## Sc₇Pd₂Te₂ in Imm2, no. 44, neutral scandium vacancy, Sc-rich
DFT-r2SCAN results
ΔE_f: 1.7 eV

## ordered Mg₀.₈Cd₀.₂Te in P3m1, no. 156, fluorine interstitial defect
r2SCAN+rVV10 results
ΔV on adding one F atom: -1.5 Å³
M_tot(host cell + one F atom) − M_tot(host cell): 0.00 μB

## WIr2 in Immm, (013) surface
DFT-r2SCAN results
surface energy per unit area: 2.6 J/m2

## Pr₂Mn₄Co₁₃ in R3m, no. 160, (101̄1) facet
DFT-r2SCAN results
surface energy per unit area: 1.6 J/m2

## Ag12Zn11In12WSe36 in Cm
r2SCAN+rVV10 results
volume per atom: 26 Å^3/atom

## MgTeO₄ in Cmcm, no. 63
NEVPT2 results
E(³T_2) of Ni²⁺: 0.953 eV
³T1(F) crystal-field transition energy of divalent nickel: 1.66 eV
Ni²⁺ ³A_2 → ³T_1(P) transition energy: 3.29 eV

## LaAgO₂ in R3̄m, no. 166, (011̄2) facet
DFT-r2SCAN results
adsorption energy of H₂O at a cation site: -0.71 eV
adsorption energy of NH₃ at a cation site: -0.65 eV
relative energy of adsorption ΔE_ad(H₂O) − ΔE_ad(NH₃) at a surface metal or metalloid ion: -0.05 eV

## Ta₂MoC₃ in Immm, no. 71
DFT-r2SCAN results
shear modulus: 204 GPa
Young's modulus: 511 GPa

## RhSb₇Te₁₆F₄₈ in P1, no. 1
r2SCAN+rVV10 results
largest atom-resolved magnetic moment: 0.48 μB
saturation magnetization: 0.00 T
energy change from FM to the most stable non-FM ordering: -15 meV per magnetic atom

## ordered Hg₀.₇₅Zn₀.₂₅Te in I4̄2m, no. 121
r2SCANh results
calculated smallest direct gap: 0.46 eV
ρ: 7.34 g cm⁻³
formation energy with respect to competing phases: 5 meV atom⁻¹

## Ba₂Ga₃Ge in P6̄m2, no. 187, (112̄4) facet
r2SCAN+rVV10 results
surface energy per unit area: 0.8 J/m2

## FeB2 in Pnma
DFT-r2SCAN results
ρ: 6.06 g cm⁻³
formation energy with respect to competing phases: 40 meV atom⁻¹
cohesive energy: 5.82 eV per atom